Simulation summary

r2SCAN+U with 2 eV on V predicts that monoclinic KV3O7 [C2/m] (element: O, u: V 2) has an E_f(V_O) at the surface of 2.09 eV.
In the lab, SiC (moissanite, P63mc) shows a refractive index of 2.69 (single crystal). In the lab, SiC (α (4H or 6H)) shows a size of the birefringence of 0.043 (single crystal, at 589 nm). HSE06, of the electrons alone, at long wavelengths gives 10H-SiC [P3m1] a real part of the refractive index of 2.539 and an optical birefringence of 0.041.
DFT (r2SCAN) gives tetragonal Hf3Mo2N3(001) surface [I4/mmm] a γ_surf of 1.72 J/m².
DFT (r2SCAN) gives trigonal SrZrTeO6 [P312] an electronic dielectric constant of 3.40, a lowest zone-center optical phonon frequency of 91 cm-1 and an ω_max(Γ) with LO–TO splitting of 725 cm-1.